Simulation summary

Ga4Bi3Sb (I4mm), on the lattice of In4Bi3Sb by hybrid DFT (HSE06) -> calculated band gap 0.0 eV
MoGa₂ (P6₂22, #180), -0.75% biaxial strain in the (0001) plane by DFT (r2SCAN) -> N(E) within ~0.4 eV of EF 0.383 states/eV per atom, total energy per atom referenced to zero strain 2.431 meV atom⁻¹, ⟨σ∥⟩ (tension positive) -2.670 GPa
Pt₆AgAuZn₄ (I4/mmm, #139) by DFT (PBEsol) -> E_f -0.4 eV atom⁻¹
IrNi3Ge2Si2 (Pm), +2.4% uniaxial strain along [001], other dimensions held by DFT (r2SCAN) -> N(E) within ~0.2 eV of EF 0.283 states/eV per atom, total energy per atom referenced to zero strain 5.697 meV atom⁻¹, applied uniaxial stress (σ > 0 for tension) 5.676 GPa
Ga4Al3Sb2As5 (R3m) by GFN1-xTB (tight binding) -> mean atomic volume 24 A^3/atom
In6N3PAs2 (P3m1), P3m1 order with 8% unlike pairs by PET-MAD-S 1.6 (machine-learned potential) -> E_rel (reference: P3m1 ordering, 33% unlike pairs) -11.60 meV atom⁻¹
CuSnSb (F4̄3m, #216) by DFT (LDA) -> min. optical phonon freq. at Γ (imag. as negative) 95.07 cm-1
La4Cu4O4SSe3 (P4mm), +0.8% uniaxial strain along [110] by GW (G₀W₀@HSE06) -> calculated direct band gap 2.798 eV
Mn₆ZnSnN₂ (P4/mmm, #123) by MACE-MPA-0 (machine-learned potential) (remark: without LO-TO splitting) -> highest Γ-point phonon frequency 491 cm-1
BaCdAsF (P4/nmm, #129), on the lattice of BaCdSbF by DFT (PBEsol) -> min. optical phonon freq. at Γ (imag. as negative) 39.32 cm-1
MgMn₂SnO₆ (R3, #146) by MACE-MPA-0 (machine-learned potential) (remark: without LO-TO splitting) -> highest Γ-point phonon frequency 558 cm-1
IrMn (P4/mmm, #123), +1.5% biaxial strain in the (001) plane by DFT (PBEsol) -> strain component in the direction normal to (001) -1.263 %
Y₄CoNi₃Sn₂ (Cm, #8) by EV93 -> calculated band gap 0.0 eV
C₈H₆I₄ (P1̄, #2), at 4.5 GPa by r2SCAN+D3(BJ) -> mean atomic volume 14 A^3/atom
Ti₄Mn₃Fe (I4/mmm, #139), -1.6% uniaxial strain along [001] by DFT (r2SCAN) -> a 4.200 Å, unit cell dimension c 23.26 Å, ρ 6.671 g/cm³, average nearest-neighbor distance 2.549 Å, shortest Ti–X distance (X in the first shell) 2.546 Å, longest Ti bond length in the first coordination shell 2.564 Å
ZrNbMo₂Cr₄C₄ (I4mm, #107) by MS1 -> N(E) within ~0.4 eV of EF 0.596 states/eV per atom